Task: estimate the r2SCAN+SOC result for Cu2Se3 (Immm) (remark: doubtful: it includes the strain energy of another functional's geometry).
Answer: ΔH_f 0.05 eV atom⁻¹

Task: estimate the LDA result for Ag2CoAl3 (P4/mmm).
Answer: mean density of states in a window of roughly ±0.2 eV centred on E_F 0.422 states/eV per atom, spin polarisation in the vicinity of the Fermi level -20.84 % and maximum site-projected spin moment 0.318 Bohr magnetons

Task: estimate the r2SCAN result for Pb4SnSTe4 (I4mm).
Answer: unit-cell edge length a 4.540 Å, lattice constant c 32.34 Å, ρ 7.423 g/cm^3 and mean distance to the closest neighbouring atom 3.031 Å

Q: What does r2SCAN give for La2FeCoO6 (R-3) (-0.75% uniaxial strain along [0001])?
A: The mean atomic volume is 11.4 Å^3/atom.